DFT results

When a vanadium atom occupying an Al lattice site in intermetallic TiAl$_{3}$ (I4/mmm, No. 139) (the lowest of the inequivalent sites) is calculated with r²SCAN (remark: not checked against measurements), the heat of solution of vanadium (references: bulk V and bulk Al) is 0.75 eV.

We ran rev-vdW-DF2 on MoCl$_{4}$* → MoCl$_{3}$* + Cl* on Mo(321) with 7.2 × 10¹⁴ Cl atoms/cm² present beforehand (1.11 nm² cell) (remark: the saddle has no imaginary mode on a rigid slab; the layer rearranges into a higher form than its reference, and a lower one may exist; the saddle is mainly another motion than the bond's breaking) and found that its Mo-Cl bond length in the transition state (breaking bond) is 2.65 Å, its net Bader charge of the adsorbate at the transition state is -1.51 e and its change in forward activation energy on including zero-point energy is 0.00 eV.